Computed values

Within rVV10, a freestanding sheet of CaI₂ (space group R3̄m) (4-layer stack) is found to have an energy of cleavage of 0.24 J m-2. Within rev-vdW-DF2, a freestanding sheet of TiBi (space group P4/nmm) (3-layer stack) is found to have an energy of cleavage of 0.40 J m-2. Within HSE06+D3, a freestanding sheet of YHBrI (space group P6₃mc) (4-layer stack) is found to have an energy of cleavage of 0.18 J m-2. Within DFT (LDA), a sheet of Sn3CuO4 (space group Amm2) (2 layers) is found to have an energy of cleavage of 0.43 J m-2. A freestanding sheet of HgGaTeI (space group P3m1) (layer number N = 1) was studied in rVV10, where its energy of cleavage equals 0.33 J m-2. A sheet of TaMoS3Te (space group P2/m) (2 layers) was studied in r²SCAN+rVV10, where its energy of cleavage equals 0.45 J m-2. Within r²SCAN+D3(BJ), a freestanding sheet of GeSeTe (space group Pmm2) (2-layer stack) is found to have an energy of cleavage of 0.38 J m-2. A freestanding sheet of GaCl (space group C2/m) (layer number N = 1) was studied in r²SCAN+D3(BJ), where its energy of cleavage equals 0.18 J m-2. A sheet of NiNb2S6 (space group C2/m) (1 layer) was studied in r²SCAN+rVV10, where its energy of cleavage equals 0.35 J m-2. Within r²SCAN+D3(BJ), a freestanding sheet of MgMoF₆ (space group C2/m) (2-layer stack) is found to have an energy of cleavage of 0.30 J m-2. A freestanding sheet of NbTe₅ (space group Cmcm) (layer number N = 1) was studied in rVV10, where its energy of cleavage equals 0.36 J m-2. A freestanding sheet of BiRhBr₆ (space group C2) (3-layer stack) was studied in HSE06+D3, where its energy of cleavage equals 0.14 J m-2. A freestanding sheet of VSn₂S₂Se₄ (space group Cm) (layer number N = 1) was studied in rVV10, where its energy of cleavage equals 0.39 J m-2. Within r²SCAN+D3(BJ), a freestanding sheet of In₂Te₅ (space group C2/m) (2-layer stack) is found to have an energy of cleavage of 0.32 J m-2. A freestanding sheet of LuSbI₆ (space group C2) (3-layer stack) was studied in rVV10, where its energy of cleavage equals 0.27 J m-2. A freestanding sheet of TaCoTe₅ (space group Cmcm) (layer number N = 1) was studied in rVV10, where its energy of cleavage equals 0.50 J m-2.